Simulation summary

Formula, Symmetry, System, Method, Remark, "Huang–Rhys factor for lattice relaxation after the charge-state change +1 → +2, evaluated in charge state +2", Effective vibrational energy ħΩ of the charge +2 state along the +2/+1 configuration coordinate [meV], "Huang–Rhys factor for lattice relaxation after the charge-state change +2 → +1, evaluated in charge state +1", Effective vibrational energy ħΩ of the charge +1 state along the +2/+1 configuration coordinate [meV], FWHM at 0 K of the luminescence from electron capture by a centre of charge +2 [eV]
α-quartz silica, #154, "(S_O + Sn_Si) complex, net spin 0 μB at charge +2 and 1 μB at charge +1, in a metastable form at charge +1", HSE06 hybrid DFT, it has rearranged away from the named sites; one charge is never the lowest (negative U); one vibration describes it poorly; such values missed their lab check, 64, 21, 110, 15, 0.58